DFT results

[transition-state theory on optB88-vdW//r2SCAN+rVV10] amorphous Si3N4 with 4.3 NH2 and 4.3 NH per nm², reaction [C6H4N3]* + HfCl4 → Cl* + [C6H4N3]HfCl3 at a full inhibitor layer of benzotriazole (bound by benzotriazole + NH2* → C6H4N3* + NH3; 3.4 per nm²), less one molecule per cell,, 1.16 nm² cell, gas at 10 Pa (remark: not checked against measurements; an unconfirmed saddle; its edge-sharing tetrahedra may be unusually reactive; one patch of a glass that a learned potential made; the slab has a lower form; with estimated vibrations): Arrhenius activation energy referenced to the adsorbed state at 250 °C = 0.80 eV, log10 of the first-order rate constant for reaction of the adsorbed species, in s⁻¹, at 250 °C = 5.4, log10(k_rev/s⁻¹) at 250 °C = 8.9, log10 of the reaction probability per impingement at T = 250 °C = -2.0
[transition-state theory on r2SCAN+rVV10] amorphous SiO2 with 4.1 OH per nm², reaction O-H* + Hf(NMe2)4 → O-Hf(NMe2)3* + HNMe2 (Hf(NMe2)4 = tetrakis(dimethylamido)hafnium) at a full inhibitor layer of 1,3-dimethylimidazol-2-ylidene (bound by IMe + H* → C5H9N2*; 0.7 per nm²), 1.45 nm² cell, gas at 10 Pa (remark: not checked against measurements; from a constrained structure, not a true saddle; one patch of a glass that a learned potential made; the slab has a lower form; with estimated vibrations): Arrhenius activation energy referenced to the adsorbed state at 250 °C = 0.55 eV, log10 of the prefactor of the reaction from the adsorbed state in s⁻¹ at 250 °C = 13.1, log10 of the first-order rate constant for reaction of the adsorbed species, in s⁻¹, at 250 °C = 7.8, log10(k_rev/s⁻¹) at 250 °C = -0.6, log10 of the reaction probability per impingement at T = 250 °C = -1.9
[transition-state theory on optB88-vdW//r2SCAN+rVV10] bare Mo(110) surface, reaction BuCCH → C6H9* + H* (by C-H scission; BuCCH = 1-hexyne), 1.12 nm² cell, gas at 10 Pa (remark: r2SCAN+rVV10 missed its lab check on sticking probabilities): Arrhenius activation energy referenced to the adsorbed state at 250 °C = 1.00 eV, log10 of the first-order rate constant for reaction of the adsorbed species, in s⁻¹, at 250 °C = 3.8, log10(k_rev/s⁻¹) at 250 °C = 2.7, log10 of the reaction probability per impingement at T = 250 °C = 0.0
[transition-state theory on rev-vdW-DF2//r2SCAN+rVV10] bare Ru(0001) surface, reaction HfCl4 → HfCl3* + Cl* at a full inhibitor layer of methanethiol (bound by MeSH → CH3S* + ½ H2; 6.3 per nm²), 1.57 nm² cell, gas at 10 Pa (remark: not checked against measurements; an unconfirmed saddle; with estimated vibrations): Arrhenius activation energy referenced to the adsorbed state at 250 °C = 0.65 eV, log10 of the first-order rate constant for reaction of the adsorbed species, in s⁻¹, at 250 °C = 6.8, log10(k_rev/s⁻¹) at 250 °C = 10.3, log10 of the one-way (forward) rate per site in s⁻¹ at 250 °C, with no reverse reaction = 0.0
[transition-state theory on rev-vdW-DF2//r2SCAN+rVV10] hydroxylated m-ZrO2(-111) with 4.5 × 10¹⁴ bridging OH/cm², reaction O-H* + HfCp2Cl2 → O-Hf(C5H5)Cl2* + CpH (HfCp2Cl2 = dichlorobis(cyclopentadienyl)hafnium), 1.33 nm² cell, gas at 10 Pa (remark: this method missed its lab check on sticking probabilities; a higher saddle may lie on the way; a lower path may exist; includes a rearrangement of the surface; other bonds change too; with estimated vibrations): Arrhenius activation energy referenced to the adsorbed state at 250 °C = 1.12 eV, log10 of the first-order rate constant for reaction of the adsorbed species, in s⁻¹, at 250 °C = 1.5
[transition-state theory on r2SCAN+rVV10] amorphous TiO2 with 4.1 OH/nm², reaction [C2H5O]* + MoCl5 → Cl* + [C2H5O]MoCl4 at a full inhibitor layer of ethanol (bound by EtOH + OH* → C2H5O* + H2O; 4.1 per nm²), less one molecule per cell,, 1.46 nm² cell, gas at 10 Pa (remark: not checked against measurements; from a constrained structure, not a true saddle; one patch of a glass that a learned potential made; the products lie above the transition state; with estimated vibrations): Arrhenius activation energy referenced to the adsorbed state at 400 °C = 0.53 eV, log10 of the prefactor of the reaction from the adsorbed state in s⁻¹ at 400 °C = 13.2, log10 of the first-order rate constant for reaction of the adsorbed species, in s⁻¹, at 400 °C = 9.2, log10 of the reaction probability per impingement at T = 400 °C = 0.0
[transition-state theory on optB88-vdW//r2SCAN+rVV10] bare Cu(111), reaction RuO4 → RuO3* + O* at a full inhibitor layer of 1-hexyne (bound by BuCCH → C6H9* + ½ H2; 6.1 per nm²), less one molecule per cell,, 1.48 nm² cell, gas at 10 Pa (remark: not checked against measurements; from a constrained structure, not a true saddle; with estimated vibrations): Arrhenius activation energy referenced to the adsorbed state at 250 °C = 0.50 eV, log10 of the first-order rate constant for reaction of the adsorbed species, in s⁻¹, at 250 °C = 8.4, log10(k_rev/s⁻¹) at 250 °C = 12.5, log10 of the one-way (forward) rate per site in s⁻¹ at 250 °C, with no reverse reaction = 4.3
[transition-state theory on r2SCAN+rVV10] Si(110):H with one Si–H bond per top-layer atom, reaction Si-H* + PCl3 → Si-Cl* + PHCl2, 1.25 nm² cell, gas at 10 Pa (remark: this method missed its lab check on sticking probabilities): Arrhenius activation energy referenced to the adsorbed state at 250 °C = 1.89 eV, log10 of the prefactor of the reaction from the adsorbed state in s⁻¹ at 250 °C = 12.1, log10 of the first-order rate constant for reaction of the adsorbed species, in s⁻¹, at 250 °C = -6.1, log10(k_rev/s⁻¹) at 250 °C = -11.3, log10 of the reaction probability per impingement at T = 250 °C = -20.1
[transition-state theory on HSE06-D3(BJ)//r2SCAN+rVV10] bare a-Al2O3, reaction aniline → NHPh* + H* (by N-H scission), 1.11 nm² cell, gas at 10 Pa (remark: r2SCAN+rVV10 missed its lab check on sticking probabilities; one patch of a glass that a learned potential made): Arrhenius activation energy referenced to the adsorbed state at 250 °C = 0.82 eV, log10 of the first-order rate constant for reaction of the adsorbed species, in s⁻¹, at 250 °C = 5.3, log10(k_rev/s⁻¹) at 250 °C = 4.4, log10 of the one-way (forward) rate per site in s⁻¹ at 250 °C, with no reverse reaction = 4.3
[transition-state theory on r2SCAN+rVV10] wurtzite CoO(0001) with 5.7 bridging OH per nm² (a model of native cobalt oxide), reaction [C5H7O2]* + HfCl4 → Cl* + [C5H7O2]HfCl3* at a full inhibitor layer of acetylacetone (enol) (bound by Hacac + OH* → C5H7O2* + H2O; 2.8 per nm²), 1.40 nm² cell, gas at 10 Pa (remark: not checked against measurements; from a constrained structure, not a true saddle; with estimated vibrations): Arrhenius activation energy referenced to the adsorbed state at 250 °C = 0.56 eV, log10 of the prefactor of the reaction from the adsorbed state in s⁻¹ at 250 °C = 13.1, log10 of the first-order rate constant for reaction of the adsorbed species, in s⁻¹, at 250 °C = 7.7, log10 of the reaction probability per impingement at T = 250 °C = 0.0
[transition-state theory on optB88-vdW//r2SCAN+rVV10] amorphous HfO2 with 6.7 OH/nm², reaction O-H* + Ru(EtCp)2 → O-Ru(EtCp)* + EtCpH (Ru(EtCp)2 = bis(ethylcyclopentadienyl)ruthenium) at a full inhibitor layer of (dimethylamino)trimethylsilane (bound by SiMe3(NMe2) + H* → SiC3H9* + C2H7N; 2.5 per nm²), 1.19 nm² cell, gas at 10 Pa (remark: not checked against measurements; an unconfirmed saddle; one patch of a glass that a learned potential made; with estimated vibrations): Arrhenius activation energy referenced to the adsorbed state at 250 °C = 3.05 eV, log10 of the first-order rate constant for reaction of the adsorbed species, in s⁻¹, at 250 °C = -16.9, log10 of the reaction probability per impingement at T = 250 °C = -25.0
[transition-state theory on r2SCAN+rVV10] model native oxide of Cu: Cu2O(100), bridging OH coverage 5.6 per nm², reaction O-H* + SiMe2(NMe2)2 → O-SiMe2(NMe2)* + HNMe2 (SiMe2(NMe2)2 = bis(dimethylamino)dimethylsilane), 1.43 nm² cell, gas at 10 Pa (remark: this method missed its lab check on sticking probabilities): Arrhenius activation energy referenced to the adsorbed state at 250 °C = 0.87 eV, log10 of the prefactor of the reaction from the adsorbed state in s⁻¹ at 250 °C = 12.2, log10 of the first-order rate constant for reaction of the adsorbed species, in s⁻¹, at 250 °C = 3.8, log10(k_rev/s⁻¹) at 250 °C = -3.5, log10 of the reaction probability per impingement at T = 250 °C = -6.2
[transition-state theory on r2SCAN+rVV10] bare W(110) surface, reaction Ru(EtCp)2 → C14H17Ru* + H* (by C-H scission; Ru(EtCp)2 = bis(ethylcyclopentadienyl)ruthenium) at a full inhibitor layer of pyridine (bound by pyridine → C5H4N* + ½ H2; 4.7 per nm²), less one molecule per cell,, 1.48 nm² cell, gas at 10 Pa (remark: not checked against measurements; the inhibitors move aside, over an unknown barrier; with estimated vibrations): Arrhenius activation energy referenced to the adsorbed state at 250 °C = 1.02 eV, log10 of the prefactor of the reaction from the adsorbed state in s⁻¹ at 250 °C = 12.6, log10 of the first-order rate constant for reaction of the adsorbed species, in s⁻¹, at 250 °C = 2.8, log10(k_rev/s⁻¹) at 250 °C = 6.2, log10 of the reaction probability per impingement at T = 250 °C = -4.0
[transition-state theory on r2SCAN+rVV10] clean C54-TiSi2(001), reaction Ru(tmm)(CO)3 → Ru(tmm)(CO)2* + CO* (Ru(tmm)(CO)3 = tricarbonyl(trimethylenemethane)ruthenium) at a full inhibitor layer of aniline (bound by aniline → C6H6N* + H*; 4.5 per nm²), less one molecule per cell,, 1.57 nm² cell, gas at 10 Pa (remark: not checked against measurements; a spectator ligand has slipped on or left its metal; from a constrained structure, not a true saddle; other bonds change too; the inhibitors move aside, over an unknown barrier; the slab has a lower form; the top may be a constrained point on the way into the layer; with estimated vibrations): Arrhenius activation energy referenced to the adsorbed state at 250 °C = 1.19 eV, log10 of the prefactor of the reaction from the adsorbed state in s⁻¹ at 250 °C = 11.4, log10 of the first-order rate constant for reaction of the adsorbed species, in s⁻¹, at 250 °C = 0.0, log10(k_rev/s⁻¹) at 250 °C = 10.4, log10 of the one-way (forward) rate per site in s⁻¹ at 250 °C, with no reverse reaction = -8.4
[transition-state theory on r2SCAN+rVV10] Ge(100)-p(2×2) (bare surface, buckled dimers), reaction GeCl4 → GeCl3* + Cl*, 1.28 nm² cell, gas at 10 Pa (remark: this method missed its lab check on sticking probabilities; a lower path may exist): Arrhenius activation energy referenced to the adsorbed state at 250 °C = 0.20 eV, log10 of the prefactor of the reaction from the adsorbed state in s⁻¹ at 250 °C = 12.2, log10 of the first-order rate constant for reaction of the adsorbed species, in s⁻¹, at 250 °C = 10.2, log10(k_rev/s⁻¹) at 250 °C = -9.4, log10 of the reaction probability per impingement at T = 250 °C = -2.1
[transition-state theory on r2SCAN+rVV10] pristine (100) surface of TiN, reaction ZnEt2 → C4H9Zn* + H* (by C-H scission, on the surface's metal atoms; ZnEt2 = diethylzinc), 1.16 nm² cell, gas at 10 Pa (remark: this method missed its lab check on sticking probabilities): Arrhenius activation energy referenced to the adsorbed state at 250 °C = 1.63 eV, log10 of the prefactor of the reaction from the adsorbed state in s⁻¹ at 250 °C = 12.7, log10 of the first-order rate constant for reaction of the adsorbed species, in s⁻¹, at 250 °C = -3.1, log10(k_rev/s⁻¹) at 250 °C = 4.9, log10 of the reaction probability per impingement at T = 250 °C = -8.9